DFT results

PBEsol+D3 gives trigonal ordered Cd0.5Zn0.5Te in P3m1 an effective mass of electrons of 0.09 m_0.

r²SCAN+D3(BJ) predicts that Ta2O5 in Pmmn has an effective mass of electrons of 0.50 m_0.

PBE+D3(BJ) predicts that hexagonal ordered AlSe0.5S0.5 in P-6m2 has an effective mass of electrons of 0.50 m_0.

r²SCAN+D3(BJ) gives orthorhombic tridymite (SiO2) in C2221 (+4.5% uniaxial strain along [010]) an effective mass of electrons of 0.55 m_0. When SiO2 (amorphous) is measured, the electron mass is 0.5 m_e (film, tunnelling effective mass, thermally grown thin oxide, Fowler-Nordheim tunnelling).

LAK predicts that In6AlP5As2 in R3m (-1.5% biaxial strain in the (0001) plane) has an effective mass of electrons of 0.12 m_0.

PBE+D3(BJ) predicts that α-BeI2 in Ibam (remark: doubtful) has an effective mass of electrons of 0.91 m_0.

revTPSS gives monoclinic ordered Ga0.75Al0.25N in Pm (-3% biaxial strain in the (001) plane, other dimensions held) an effective mass of electrons of 0.21 m_0.

PBEsol predicts that orthorhombic VLiRb2S4 in Fddd (on the lattice of Cs2LiVS4) has an effective mass of electrons of 1.79 m_0.

PBEsol gives kutnohorite MnCaC2O6 an effective mass of electrons of 1.77 m_0.

r2SCAN gives rhombohedral SnGa2CaO6 in R-3 (at 3 GPa) an effective mass of electrons of 0.36 m_0.

PBEsol predicts that rhombohedral AlInSc2O6 in R3 has an effective mass of electrons of 0.49 m_0.

RPBE+D3 predicts that Sr3AsCl3 in Pm-3m has an effective mass of electrons of 0.44 m_0.